Calculated properties

gas-phase DEA reaction e⁻ + Si2H4 → SiH2⁻ + SiH2, parent molecule: disilene by PBE0-D3(BJ)//ωB97X-D3(BJ) (remark: not checked against measurements) => thermochemical onset at 0 K 1.58 eV